formula	system	functional	remark	core-level Zn 2p3/2 binding energy (from the vacuum level of the adsorbate-free surface, calibrated to one measured line) [eV]
hydroxylated wurtzite ZnO(0001) (5.6 bridging OH/nm²)	surface Zn atom (bonded to 3 O, and to O of the adsorbate; 1.2 Å below the adsorbate-free surface's top heavy atom) beside the adsorbed product of the step O-H* + Ti(OiPr)4 → O-Ti(OiPr)3* + iPrOH, coverage = 0.92/nm2	HSE06 ΔSCF on r²SCAN+rVV10 geometries	its lab check passed, but had no case like this; the slab has an unscreened polarization field; the slab's own field lowers the top's lines by roughly 0.2 eV against the substrate's; its calibration, in a metal, may not carry over; the product may have lower forms	1024.37